Calculated properties

compound  symmetry  functional  result
Sr2InSn2  P4/mnc  r²SCAN  formation energy -0.63 eV per atom
Rb3DyY2Se6  C2/m  r²SCAN+rVV10  electron effective mass along a 0.47 mₑ; electron effective mass along b 0.47 mₑ; electron effective mass perpendicular to the ab plane 0.69 mₑ